Computed values

Y5SbP4 (Immm), +4.5% shear strain between [010] and [001]
functional: r²SCAN
remark: without LO-TO splitting
maximum zone-center phonon frequency (no LO-TO splitting): 307 1/cm

Mn3FeB4 (#6)
functional: AM05
magnetic moment: 0.90 μB/atom

NbVAl (#74)
functional: r²SCAN
lattice constant a: 4.910 angstrom
cell parameter along the b axis: 5.154 angstrom
unit-cell edge length c: 7.381 angstrom
mass density: 6.075 g/cm3
mean distance to the closest neighbouring atom: 2.649 angstrom
average distance between V and its 6 nearest neighbours: 2.527 angstrom

Cd3ZnSe4 (#215)
functional: rev-vdW-DF2
computed min. direct gap: 0.481 eV

InGaN2 (#166), at 1.5 GPa
functional: r²SCAN
atomic volume: 11.0 Å^3/atom

AgTlGeBr6 (#149)
functional: GGA-PBEsol
G_Hill: 5.36 GPa
Hill-averaged Young's modulus: 14.58 GPa
elastic stiffness c11: 32.04 GPa
elastic stiffness c12: 21.39 GPa
elastic stiffness c13: 12.07 GPa

TiPtAu2 (#63)
functional: GGA-PBEsol
electron-phonon resistivity at 300 K: 42.4 μΩ·cm

Rh2CdZn3 (#65)
functional: HSE
atomic volume: 14.7 Å^3/atom